At the ωB97M-V//r2SCAN+rVV10 level, (cyclopentadienyl)trimethoxohafnium adsorbed on amorphous SiO2 surface bearing 4.1 OH groups per nm² (slab cell with a surface area of 1.45 nm²) (remark: not checked against measurements; one patch of a glass that a learned potential made; the slab has a lower form) shows a molecular adsorption energy (negative if bound) of -1.44 eV.